Crystal; Symmetry; System; lab value; Method; Remark; Result
Fe2CoNi; P4/mmm; copper at the cobalt position (CuCo), with 25% copper; -; GGA-PBE; -; "a 2.930 Å; average distance from the impurity site to the 14 nearest atoms 2.641 Å; atomic volume change ΔΩ/Ω_0 0.567 %"
Sn4Pt4S4SbSe11; P3m1; -; -; PBE+D3(BJ); -; "a 7.635 Å; c 10.34 Å"
face-centered cubic Ir; -; -; a = 3.84 Å (fcc, 298 K), density = 22420 kg/m³ (at STP); r²SCAN; -; "a 3.853 Å; density 22.31 g/cm³; ⟨d_NN⟩ 2.725 Å; closest atom–atom distance 2.725 Å"
Ga2Al2SiO8; Cm; -; -; GGA-PBE; -; "a 12.23 Å; b lattice parameter 2.931 Å; c 9.282 Å; density 4.312 g/cm³; ⟨d_NN⟩ 1.810 Å; angle β between the conventional lattice vectors a and c 126.0 deg"
CdI2-type MgBr2; -; selenium at the bromine position (SeBr), -0.5% biaxial strain in the (0001) plane, 1/18 doping; -; PBE+D3(BJ); -; "a 3.795 Å; c 6.222 Å; average distance from the impurity site to the 3 nearest atoms 2.607 Å; atomic volume change ΔΩ/Ω_0 -1.025 %"
Ta2V3Mn; R-3m; iron at the vanadium position (Fe_V), on 1 of 12 sublattice sites; -; GGA-PBEsol; -; "a 4.942 Å; c 11.90 Å; average distance from the impurity site to the 6 nearest atoms 2.440 Å; atomic volume change ΔΩ/Ω_0 -1.095 %"
TaNbC; P3m1; lead at the tantalum position (PbTa), with 25% lead; -; GGA-PBEsol; -; "a 3.123 Å; c 5.064 Å; average distance from the impurity site to the 3 nearest atoms 2.560 Å; atomic volume change ΔΩ/Ω_0 4.021 %"
ordered WSe1.5Te0.5; -; 2D sheet; -; r²SCAN; -; "a 3.376 Å; b lattice parameter 5.836 Å; ⟨d_NN⟩ 2.566 Å; out-of-plane distance between the outermost atoms 3.536 Å; mean separation ⟨d⟩ between tungsten and its 6 closest neighbors 2.585 Å"
MnFeCo2; P4mm; -; -; GGA-PBEsol; doubtful; "a 2.427 Å; c 6.959 Å; density 9.265 g/cm³; ⟨d_NN⟩ 2.427 Å; closest atom–atom distance 2.427 Å"
3C-GaP; -; germanium at the gallium position (GeGa), on 1 of 16 sublattice sites; -; GGA-PBE; -; "a 5.522 Å; average distance from the impurity site to the 4 nearest atoms 2.436 Å; atomic volume change ΔΩ/Ω_0 0.948 %"
Y2PtZn; P4/mmm; -; -; r²SCAN; -; "a 3.538 Å; c 6.993 Å"
ordered In0.5Ga0.5P0.5As0.5; Pmm2; silicon at the phosphorus position (SiP), on 1 of 8 sublattice sites; -; GGA-PBEsol; -; "a 4.048 Å; b lattice parameter 4.080 Å; c 5.818 Å; average distance from the impurity site to the 4 nearest atoms 2.468 Å; atomic volume change ΔΩ/Ω_0 0.396 %"
C54 TiSi2; -; tin at the silicon position (SnSi), doped with 6.25% tin and biaxially strained by -3% in the (010) plane; -; GGA-PBE; -; "a 4.663 Å; b lattice parameter 8.302 Å; c 8.440 Å; average distance from the impurity site to the 10 nearest atoms 2.725 Å; atomic volume change ΔΩ/Ω_0 1.497 %"
As; -; (11-20) film, about 10 Å thick; -; GGA-PBE; -; "a 4.215 Å; b lattice parameter 5.682 Å; ⟨d_NN⟩ 2.432 Å; out-of-plane distance between the outermost atoms 7.340 Å"
Cs4AgAu3O4; Fmm2; lead at the gold position (PbAu) (site 1 of 2), on 1 of 9 sublattice sites; -; r²SCAN; -; "a 6.174 Å; b lattice parameter 14.88 Å; c 14.46 Å; average distance from the impurity site to the 2 nearest atoms 2.214 Å; atomic volume change ΔΩ/Ω_0 2.450 %"
ScZnInO4; R3m; gallium at the zinc position (GaZn), on 1 of 4 sublattice sites; -; r²SCAN; -; "a 3.419 Å; c 26.55 Å; average distance from the impurity site to the 4 nearest atoms 1.913 Å; atomic volume change ΔΩ/Ω_0 0.796 %"
cubic ZrN; -; carbon at the nitrogen position (CN), on 1 of 16 sublattice sites; -; GGA-PBEsol; -; "a 4.559 Å; average distance from the impurity site to the 6 nearest atoms 2.269 Å; atomic volume change ΔΩ/Ω_0 0.491 %"
HfPtS4; P2/m; -; -; PBE+D3(BJ); -; "a 5.634 Å; b lattice parameter 3.590 Å; c 5.862 Å; density 7.034 g/cm³; ⟨d_NN⟩ 2.441 Å; angle β between the conventional lattice vectors a and c 92.29 deg"
ordered Zr0.5Ti0.5Te2; P2/m; hafnium at the titanium position (HfTi), on 1 of 4 sublattice sites; -; PBE+D3(BJ); -; "a 6.477 Å; b lattice parameter 3.819 Å; c 6.603 Å; average distance from the impurity site to the 6 nearest atoms 2.856 Å; atomic volume change ΔΩ/Ω_0 1.663 %"
AsGaSe2Te; Cm; -; -; rev-vdW-DF2; -; "a 18.98 Å; b lattice parameter 3.861 Å; c 6.695 Å; density 5.866 g/cm³; ⟨d_NN⟩ 2.655 Å; angle β between the conventional lattice vectors a and c 97.03 deg"
Ta2Si; I4/mcm; arsenic at the silicon position (AsSi), on 1 of 8 sublattice sites; -; r²SCAN; -; "a 6.163 Å; c 5.082 Å; average distance from the impurity site to the 10 nearest atoms 2.644 Å; atomic volume change ΔΩ/Ω_0 0.488 %"
niningerite (MgS); -; arsenic at the sulfur position (AsS), with 12.5% arsenic; -; r²SCAN; -; "a 5.247 Å; average distance from the impurity site to the 6 nearest atoms 2.659 Å; atomic volume change ΔΩ/Ω_0 2.530 %"
Ga3PSb2; P3m1; -; -; GGA-PBE; -; "a 4.220 Å; c 20.89 Å"
HgTe; P3221; As substituting for Te, 1 in 12; -; r²SCAN; -; "a 4.634 Å; c 10.24 Å; average distance from the impurity site to the 2 nearest atoms 2.548 Å; atomic volume change ΔΩ/Ω_0 -4.098 %"
ordered Ba0.5Ca0.5Ga2O4; Imm2; chlorine at the oxygen position (ClO) (site 1 of 3), with 12.5% chlorine; -; GGA-PBEsol; -; "a 8.501 Å; b lattice parameter 9.364 Å; c 5.442 Å; average distance from the impurity site to the 2 nearest atoms 2.412 Å; atomic volume change ΔΩ/Ω_0 11.44 %"
ordered CdSe0.5Te0.5; P-4m2; antimony at the tellurium position (SbTe), on 1 of 8 sublattice sites; -; DFT-LDA; -; "a 4.375 Å; c 6.191 Å; average distance from the impurity site to the 4 nearest atoms 2.687 Å; atomic volume change ΔΩ/Ω_0 -0.212 %"
CuGaW2O8; P2; -; -; GGA-PBE; -; "a 4.668 Å; b lattice parameter 5.728 Å; c 4.992 Å"
GeSb2Te4; R3m; -; GeSb2Te4 (stable, layered, R-3m): density = 6.467 g/cm³ (calculated from lattice parameters); rev-vdW-DF2; -; "a 4.282 Å; c 41.22 Å; density 6.289 g/cm³; ⟨d_NN⟩ 2.993 Å; average layer-to-layer distance 13.74 Å"
BiSb3Se2Te4; Pm; -; -; GGA-PBE; -; "a 7.395 Å; b lattice parameter 4.272 Å; c 10.86 Å; density 6.141 g/cm³; ⟨d_NN⟩ 2.931 Å; angle β between the conventional lattice vectors a and c 101.5 deg"
TiMo3N2; Imm2; In substituting for Mo (site 3 of 3), 6.67% In; -; GGA-PBE; -; "a 4.235 Å; b lattice parameter 4.327 Å; c 8.033 Å; average distance from the impurity site to the 3 nearest atoms 2.328 Å; atomic volume change ΔΩ/Ω_0 1.979 %"
TaMoSe3Te; P3m1; antimony at the selenium position (SbSe) (site 2 of 3), with 3.7% antimony; -; rev-vdW-DF2; doubtful: the cells may differ in a second way, such as a distortion that only some of them made, so their differences needn't come from the stated change; "a 3.415 Å; c 13.36 Å; average distance from the impurity site to the 3 nearest atoms 2.816 Å; atomic volume change ΔΩ/Ω_0 0.050 %"
ordered Ta0.5Nb0.5C; P3m1; vanadium at the tantalum position, on 1 of 9 sublattice sites; -; GGA-PBEsol; -; "a 3.017 Å; c 5.696 Å; average distance from the impurity site to the 6 nearest atoms 2.202 Å; atomic volume change ΔΩ/Ω_0 -0.986 %"